{"compound": "hydroxylated α-Al2O3(0001) (15.3 bridging OH/nm²)", "system": "ordered monolayer of the aminosilane C10H17NSi (O-H* + R-SiMe2(NMe2) → O-SiMe2R* + HNMe2, R = phenyl), 2.04 molecules per nm², 2 per cell", "method": "r²SCAN+rVV10 on rev-vdW-DF2 geometries", "remark": "this kind of calculation missed its lab check; such changes were mostly too negative", "change in work function on coating (the step in the vacuum level, with no band bending) [eV]": 0.40}